We ran GGA-PBEsol on triclinic CsTaOBrCl3 (P1) and found that its ε(0) is 7.6.